With GGA-PBEsol, we obtain for tetragonal Rb$_2$ZnO$_2$ [I4/mmm] a m$_e$* of 0.53 m₀.